compound & symmetry & system & method & result \\
\hline
Zr3Pt10Au2 & P3m1 & (0001) surface & RPBE & DFT-RPBE adsorption energy E$_{ads}$ of H -0.21 eV; OH adsorption energy (RPBE) 1.21 eV; RPBE ΔΔE_ads (H − OH) -1.42 eV \\
Ti$_{2}$BN & P$\bar{3}$m1 & (10$\bar{1}$3) surface & RPBE & DFT-RPBE adsorption energy E$_{ads}$ of H -0.75 eV \\
epsilon-TiO & - & (10$\bar{1}$1) surface, slab: large & RPBE & DFT-RPBE adsorption energy E$_{ads}$ of H -0.76 eV \\
Zr5Pd5Cu2Au8 & P2/c & (010) surface & RPBE & DFT-RPBE adsorption energy E$_{ads}$ of H -0.17 eV \\